Calculated properties

We ran LMBJ on Sr3Bi2 (P-3m1) and found that its theoretical band gap is 0.85 eV. We ran hybrid DFT (HSE06) on the NbCu₂ (101̄1) surface (P6/mmm, #191) (10.5 Å film) and found that its theoretical band gap is 0.00 eV.